Calculated properties

Q: What does rev-vdW-DF2 give for CoSi2(110) slab with Co/Si termination carrying adsorbed Co(CH3N(CH3)CH2CHN(CH3)CH3)Cl2 (remark: some starts fell apart, so it may be short-lived)?
A: The shortest bond from adsorbate Co to surface Si is 2.12 Å, the shortest bond from adsorbate N to surface Co is 2.06 Å, the shortest bond from adsorbate C to surface Co is 2.02 Å, the shortest bond from adsorbate Cl to surface Si is 2.31 Å, the shortest bond from adsorbate Cl to surface Co is 2.30 Å and the longest C-N bond length within the adsorbate is 1.49 Å.